Simulation summary

- In/Ta co-substituted Pca2₁ Hf<sub>0.5</sub>Zr<sub>0.5</sub>O<sub>2</sub> (In on 6.25% of cation sites, Ta on 6.25% of cation sites), no applied stress, one SQS realization with cell contents Hf<sub>14</sub>Zr<sub>14</sub>In<sub>2</sub>Ta<sub>2</sub>O<sub>64</sub>: r²SCAN+rVV10 volume per cation site 33.44 Å^3, average anion off-centering along the polar direction, relative to the fluorite sites 0.286 Å